Computed values

NaAgN2O6 [No. 148] by HSE06 => enthalpy of mixing ΔH_mix from the R-3c end members NaNO3 and AgNO3 -1.261 meV/atom